DFT results

Boltzmann equation in r²SCAN predicts that Lu3Au3Sb4 in I-43d has a mean relative phonon linewidth at 300 K (BTE, r2SCAN) of 1.93 %.
r²SCAN gives AlGe in P6_3/mmc a ΔEf of 0.24 eV atom⁻¹.